Calculated properties

Crystal & Space group & Theory & Result \\
\hline
NbTl$_3$Se$_4$ & I$\bar{4}$3m & r2SCAN+rVV10 & average on-site harmonic force constant for thallium 24 N/m; average on-site harmonic force constant for niobium 345 N/m; average on-site harmonic force constant for selenium 97 N/m \\
Ga$_{12}$CoU$_4$ & Im$\bar{3}$m & r2SCAN & average on-site harmonic force constant for uranium 190 N/m; average on-site harmonic force constant for cobalt 130 N/m; average on-site harmonic force constant for gallium 94 N/m \\
CsLiSO3·2H2O & Cm & r2SCAN & average on-site harmonic force constant for cesium 32 N/m; average on-site harmonic force constant for lithium 79 N/m; average on-site harmonic force constant for hydrogen 257 N/m; average on-site harmonic force constant for sulfur 738 N/m; average on-site harmonic force constant for oxygen 378 N/m \\
Co$_2$B & I4/mcm & r2SCAN & average on-site harmonic force constant for cobalt 216 N/m; average on-site harmonic force constant for boron 148 N/m \\
monoclinic La$_2$SiO$_5$ & - & r2SCAN & average on-site harmonic force constant for lanthanum 190 N/m; average on-site harmonic force constant for silicon 687 N/m; average on-site harmonic force constant for oxygen 228 N/m \\
AgReO4 & I41/a & r2SCAN & average on-site harmonic force constant for silver 38 N/m; average on-site harmonic force constant for rhenium 1173 N/m; average on-site harmonic force constant for oxygen 286 N/m \\
RbAuI$_4$O$_{12}$ & C2 & r2SCAN & average on-site harmonic force constant for rubidium 36 N/m; average on-site harmonic force constant for gold 484 N/m; average on-site harmonic force constant for iodine 575 N/m; average on-site harmonic force constant for oxygen 219 N/m \\
RuCa$_3$LiO$_6$ & R$\bar{3}$c & r2SCAN & average on-site harmonic force constant for lithium 40 N/m; average on-site harmonic force constant for calcium 126 N/m; average on-site harmonic force constant for ruthenium 618 N/m; average on-site harmonic force constant for oxygen 176 N/m \\